{"formula": "baddeleyite-type hafnium oxide", "case": "phosphorus-for-hafnium substitution, total spin moment of 1 μB in the 0 charge state and 0 μB in the -1 charge state", "xc": "HISS + one-dimensional multiphonon theory with HSE06 coupling", "remark": "one charge is never the lowest (negative U); the host also self-traps holes; other routes probably dominate; such values missed their lab check badly, and real capture can be far faster", "σp (direct multiphonon, 300 K, q = -1) [cm²]": 6.7e-21}
{"formula": "beta-Si3N4", "sg": "P63/m", "case": "Ta on Si's site, net spin 0 μB at charge -1 and 1 μB at charge -2", "xc": "DD-r²SCAN + one-dimensional multiphonon theory with HSE06 coupling", "remark": "the spin is unsure; other routes probably dominate; such values missed their lab check badly, and real capture can be far faster", "electron trapping cross-section at 300 K, direct multiphonon mechanism, trap charge -1 before capture [cm²]": 6.8e-21}
{"formula": "wurtzite gallium nitride", "sg": "P6₃mc, hexagonal", "case": "iron-for-gallium substitution, total spin moment of 5 μB in the 0 charge state and 4 μB in the -1 charge state", "xc": "DD-r²SCAN + one-dimensional multiphonon theory with HSE06 coupling", "remark": "this level is far from its measurements; other routes probably dominate; such values missed their lab check badly, and real capture can be far faster", "electron trapping cross-section at 300 K, direct multiphonon mechanism, trap charge 0 before capture [cm²]": 4.6e-20}